DFT results

formula & system & method & remark & result \\
\hline
CF$_4$ adsorbate on an unpassivated Si$_{0.5}$Ge$_{0.5}$(100) substrate, p(2×2) buckled-dimer reconstruction & coverage 0.82 per nm², intact & r2SCAN+rVV10 & one random arrangement of the alloy & Q$_{Bader}$(adsorbate), net -0.04 e; vacuum level shift upon adsorption -0.07 eV \\
SiBr3 adsorbed on Mo(110) & - & rev-vdW-DF2 & some starts fell apart, so it may be short-lived & adsorbate net charge from Bader charge analysis -0.79 e; ΔΦ$_{ads}$ at an area of 1.12 nm² per adsorbate -0.61 eV; highest harmonic vibrational frequency of the adsorbate 272 cm⁻¹ \\
O2 adsorbed on Ru(0001) precovered with 1.9 chd per nm² & 1.59 nm² cell, chd: 1,3-cyclohexadiene & rev-vdW-DF2 & an adsorbed state may be short-lived; only a state on top of the layer, and a chemisorbed one may have been missed & adsorbate net charge from Bader charge analysis -0.29 e; Δφ on adsorption 0.45 eV; highest harmonic vibrational frequency of the adsorbate 1304 cm⁻¹ \\
CH$_3$CH$_2$CH/θ-CuAl$_2$(001) (Al-terminated) & - & rev-vdW-DF2 & - & adsorbate net charge from Bader charge analysis -1.40 e; ΔΦ$_{ads}$ at an area of 1.46 nm² per adsorbate -0.09 eV; highest harmonic vibrational frequency of the adsorbate 2997 cm⁻¹ \\
Ti(NMe2)4 adsorbed on a free sheet of graphene & coverage 0.77 per nm², intact & r2SCAN+rVV10 & - & Q$_{Bader}$(adsorbate), net 0.01 e; ΔΦ -0.09 eV \\
Al(CH3)Cp adsorbed on Al-terminated Al3Ti(110) & - & rev-vdW-DF2 & - & adsorbate net charge from Bader charge analysis -0.44 e; ΔΦ$_{ads}$ at an area of 1.4 nm² per adsorbate -0.29 eV; highest harmonic vibrational frequency of the adsorbate 3135 cm⁻¹ \\
CH3CHCH3 adsorbed on Si-terminated C49-TiSi2(021) (axes a < c < b) & - & rev-vdW-DF2 & - & adsorbate net charge from Bader charge analysis -0.64 e; ΔΦ$_{ads}$ at an area of 1.36 nm² per adsorbate -0.37 eV; highest harmonic vibrational frequency of the adsorbate 3000 cm⁻¹ \\
CCC adsorbate on CoSi$_2$(111), Si-terminated & - & rev-vdW-DF2 & the surface itself rearranges & adsorbate net charge from Bader charge analysis -3.16 e; ΔΦ$_{ads}$ at an area of 1.12 nm² per adsorbate -0.12 eV; highest harmonic vibrational frequency of the adsorbate 1032 cm⁻¹ \\
MeOH adsorbed on bare rutile TiO2(110) & coverage 0.87 per nm², intact & r2SCAN+rVV10 & - & Q$_{Bader}$(adsorbate), net 0.07 e; vacuum level shift upon adsorption -0.58 eV \\
WOCl4 adsorbed on a free monolayer of MoS2 & coverage 0.72 per nm², intact & r2SCAN+rVV10 & - & Q$_{Bader}$(adsorbate), net -0.01 e; vacuum level shift upon adsorption 0.15 eV \\
EtOH adsorbed on amorphous SiO2 with 4.1 Si-CH3 per nm² & coverage 0.69 per nm², intact & r2SCAN+rVV10 & one small patch, and a learned potential made the glass & Q$_{Bader}$(adsorbate), net 0.00 e; vacuum level shift upon adsorption 0.19 eV \\
RuI adsorbate on RuAl(100), Al-terminated & - & rev-vdW-DF2 & - & adsorbate net charge from Bader charge analysis -2.22 e; ΔΦ$_{ads}$ at an area of 1.07 nm² per adsorbate 1.41 eV; highest harmonic vibrational frequency of the adsorbate 268 cm⁻¹ \\
HCl adsorbate on the W-terminated face of bare WC(0001) & coverage 1.14 per nm², intact & r2SCAN+rVV10 & at best metastable, as a reacted form is lower in r2SCAN+rVV10 & Q$_{Bader}$(adsorbate), net -0.02 e; ΔΦ -0.59 eV \\
acetone adsorbed on hydroxylated α-Al2O3(0001), with 15.3 bridging OH per nm² & coverage 0.73 per nm², intact & r2SCAN+rVV10 & - & Q$_{Bader}$(adsorbate), net 0.01 e; vacuum level shift upon adsorption -0.19 eV \\
SiMe3(OH) adsorbed on β-Si3N4(0001) with 6.0 NH2 and 6.0 NH per nm² & coverage 0.67 per nm², intact & r2SCAN+rVV10 & - & Q$_{Bader}$(adsorbate), net -0.05 e; vacuum level shift upon adsorption 0.19 eV \\
Ti(CH3)2(NH3)Cp2 adsorbed on N/Ti-terminated TiN(100) & - & rev-vdW-DF2 & - & adsorbate net charge from Bader charge analysis -0.39 e; ΔΦ$_{ads}$ at an area of 1.34 nm² per adsorbate -0.39 eV; highest harmonic vibrational frequency of the adsorbate 3468 cm⁻¹ \\
CH$_2$CNHC/Ni(111) & - & rev-vdW-DF2 & - & adsorbate net charge from Bader charge analysis -0.65 e; ΔΦ$_{ads}$ at an area of 0.85 nm² per adsorbate -0.82 eV; highest harmonic vibrational frequency of the adsorbate 3313 cm⁻¹ \\
SiH(NMe2)3 adsorbed on Ir(111), with a quarter layer of O in fcc hollows (2×2) & coverage 0.98 per nm², intact & r2SCAN+rVV10 & at best metastable, as a reacted form is lower in r2SCAN+rVV10 & Q$_{Bader}$(adsorbate), net 0.41 e; ΔΦ -1.71 eV \\
CF$_3$ on the 2×1 Si(100) surface, each dimer half OH- and half H-terminated, with the OH ends all on one side of the row & coverage 0.85 per nm², intact & r2SCAN+rVV10 & at best metastable, as a reacted form is lower in r2SCAN+rVV10; a bond of the surface opens; some Bader basins are ill defined & Q$_{Bader}$(adsorbate), net -0.81 e \\
CCHC on O-precovered Rh(111) (13.9 O/nm²) & 1.01 nm² cell & rev-vdW-DF2 & the surface itself rearranges; the layer rearranges into a higher form than its reference, and a lower one may exist; an adsorbed state may be short-lived & adsorbate net charge from Bader charge analysis -0.29 e; Δφ on adsorption -0.67 eV; highest harmonic vibrational frequency of the adsorbate 3108 cm⁻¹ \\
W(NtBu)2(NMe2)2 adsorbed on bare monoclinic HfO2(-111) & coverage 0.57 per nm², intact & r2SCAN+rVV10 & - & Q$_{Bader}$(adsorbate), net 0.05 e; vacuum level shift upon adsorption -1.13 eV \\
HBr on hydroxyl-covered rutile SnO$_2$ (110) with μ1-OH and bridging OH densities of 4.7 and 4.7 nm⁻², respectively & coverage 0.78 per nm², intact & r2SCAN+rVV10 & at best metastable, as a reacted form is lower in r2SCAN+rVV10 & Q$_{Bader}$(adsorbate), net -0.01 e; vacuum level shift upon adsorption 0.23 eV \\
SiFCH$_3$ adsorbate on NiSi$_2$(111), Si-terminated & - & rev-vdW-DF2 & - & adsorbate net charge from Bader charge analysis 0.12 e; ΔΦ$_{ads}$ at an area of 1.15 nm² per adsorbate -0.04 eV; highest harmonic vibrational frequency of the adsorbate 3030 cm⁻¹ \\
CCHCHCHC on Al/Rh-terminated RhAl(110) & - & rev-vdW-DF2 & - & adsorbate net charge from Bader charge analysis -1.20 e; ΔΦ$_{ads}$ at an area of 1.01 nm² per adsorbate -0.62 eV; highest harmonic vibrational frequency of the adsorbate 3071 cm⁻¹ \\
EtSH adsorbed on 4H-SiC(0001), with one OH on each top Si atom & coverage 1.02 per nm², intact & r2SCAN+rVV10 & an idealized termination & Q$_{Bader}$(adsorbate), net 0.02 e; vacuum level shift upon adsorption 0.10 eV \\
Ni(PF$_3$)$_2$ on Ni/Si-terminated NiSi(111) & - & rev-vdW-DF2 & - & adsorbate net charge from Bader charge analysis -0.26 e; ΔΦ$_{ads}$ at an area of 1.16 nm² per adsorbate 0.06 eV; highest harmonic vibrational frequency of the adsorbate 850 cm⁻¹ \\
BEt3 adsorbed on bare Cu(111) & coverage 1.14 per nm², intact & r2SCAN+rVV10 & - & Q$_{Bader}$(adsorbate), net -0.09 e; ΔΦ -0.67 eV \\
CH$_3$N(C)CH(O)CHN(C)CH$_3$/Co(0001) & - & rev-vdW-DF2 & - & adsorbate net charge from Bader charge analysis -1.39 e; ΔΦ$_{ads}$ at an area of 0.85 nm² per adsorbate -1.40 eV; highest harmonic vibrational frequency of the adsorbate 3038 cm⁻¹ \\
HF adsorbed on GaAs(100)-(2×2), ending in As-S pairs & coverage 0.78 per nm², intact & r2SCAN+rVV10 & - & Q$_{Bader}$(adsorbate), net -0.06 e; vacuum level shift upon adsorption 0.04 eV \\
Al(N(CH3)2)(Me-amd) adsorbed on Al/Ni-terminated NiAl(110) & Me-amd: N,N'-dimethylacetamidinate & rev-vdW-DF2 & - & adsorbate net charge from Bader charge analysis 0.40 e; ΔΦ$_{ads}$ at an area of 1.64 nm² per adsorbate -1.12 eV; highest harmonic vibrational frequency of the adsorbate 3054 cm⁻¹ \\
adsorbed SiH$_2$Br on Si-terminated tetragonal MoSi$_2$(112) & - & rev-vdW-DF2 & some starts fell apart, so it may be short-lived & adsorbate net charge from Bader charge analysis -0.09 e; ΔΦ$_{ads}$ at an area of 1.24 nm² per adsorbate 0.16 eV; highest harmonic vibrational frequency of the adsorbate 2146 cm⁻¹ \\
surface-bound Mo(HF)NF$_2$ on (001)-oriented, Mo/N-terminated beta-phase Mo$_2$N & - & rev-vdW-DF2 & - & adsorbate net charge from Bader charge analysis -1.06 e; ΔΦ$_{ads}$ at an area of 1.08 nm² per adsorbate 0.49 eV; highest harmonic vibrational frequency of the adsorbate 2528 cm⁻¹ \\